Computed values

| formula | symmetry | case | method | remark | energy of substitution [eV] |
|---|---|---|---|---|---|
| Ba7Al13 | P-3m1 | K substituting for Ba (site 2 of 4), 1 in 14 | DFT-HSE06 | doubtful: this method may have relaxed the cell to another structure than the given one | 1.17 |
| YAgZrS4 | Imma | Se substituting for S (next to 1 Ag, 2 Y and 1 Zr), 1 in 16 | AM05 | doubtful: it includes the strain energy of another functional's geometry | 0.33 |
| ZrMnFeP2 | I-4m2 | hafnium on the zirconium site, 1 in 5 | r2SCAN+SOC | - | 0.34 |
| Ti3Se4 | P63/m | Rh substituting for Ti, 1 in 12 | vdW-DF2 | doubtful: it includes the strain energy of another functional's geometry | 2.15 |
| ordered Ta0.4Nb0.6Ru | P2/m | lead on the tantalum site, 1 in 6 | MACE-MPA-0 (machine-learned potential) | - | 2.04 |
| TiVMoCo | P4mm | Al substituting for Co, 1 in 8 | r2SCAN+rVV10 | doubtful: it includes the strain energy of another functional's geometry | -1.84 |
| La4Bi2AsN2 | C2/m | indium on the bismuth site, 1 in 6 | r2SCAN+SOC | doubtful: it includes the strain energy of another functional's geometry | 0.73 |
| Ba3MgO | Pm-3m | zinc on the magnesium site, 1 in 8 | DFT-PBEsol | - | 0.07 |
| SbSeCl | - | nitrogen on the selenium site in a sheet, 1 in 10 | DFT-r2SCAN | doubtful: it includes the strain energy of another functional's geometry | 2.15 |
| triclinic copper(II) tungstate | P-1 | tantalum on the tungsten site, 1 in 4 | DFT-PBEsol | not the ground state | -0.98 |
| TaSn3S8 | P2/m | phosphorus on the sulfur site (site 1 of 4), 1 in 16 | r2SCAN+D3(BJ) | - | 2.24 |
| GST-124 | R3m | cadmium on the antimony site (site 1 of 2), 1 in 8 | DFT (LDA) | doubtful: it includes the strain energy of another functional's geometry | -0.33 |
| PbRu2TiO6 | R3 | bismuth on the lead site, 1 in 4 | r2SCAN+rVV10 | doubtful: it includes the strain energy of another functional's geometry | 0.31 |
| barium yttrium oxide | Cmcm | fluorine on the oxygen site (next to 2 Y), 1 in 16 | r2SCAN+D3(BJ)-ATM | - | 0.29 |
| PdZnF4 | I-4 | bromine on the fluorine site, 1 in 16 | DFT-PBEsol | - | 1.53 |
| chalcopyrite silver aluminum diselenide | I-42d | phosphorus on the selenium site, 1 in 16 | DFT-r2SCAN | - | 1.68 |